Compound	Space group	Method	V/N [Å3/atom]
CdSnTe2	R-3m	r2SCAN+rVV10	29.5